Calculated properties

Be15FeCu16 (Fm-3m) by PBEsol+DMFT → max. long-lived d moment (PM state) 1.455 Bohr magnetons, max. instantaneous d moment 2.093 Bohr magnetons